Simulation summary

## BeBCN₃ (P6₃/m)
DFT-HSE06 results
volume: 11.3 Å3/atom

## calcium metatantalate(010) surface (Pbcn), against: InP
band alignment (HSE06, as a correction to r2SCAN) results
remark: about 0.6 eV more on a face of like energy
HSE06 conduction band offset relative to InP: 1.44 eV
limiting band-offset barrier for carriers from InP at the most stable face (HSE06): 1.44 eV

## Ga₃SbS₆ (R3)
DFT-HSE06 results
calculated energy band gap: 2.43 eV

## Al₂Fe₃Si₄ (Cmcm), neutral V(Al) center
DFT-r2SCAN results
vacancy-induced change in total magnetic moment: 0.00 μ_B

## Ti₉Hf₂SbO₂₄ (P1)
DFT-HSE06 results
calculated energy band gap: 2.08 eV

## KCu6AlAs2 (R-3m)
DFT-r2SCAN results
volume: 16.2 Å3/atom

## Mn₈Mg₄Ba₅K₂As₁₂ (P3̄m1)
r2SCAN+rVV10 results
crystal elongation from the Wulff construction: 1
percentage of total facet area from the dominant form in the equilibrium morphology: 63 %

## Ta₂Lu₅N₅ (I4/mmm)
DFT-r2SCAN results
volume: 14.3 Å3/atom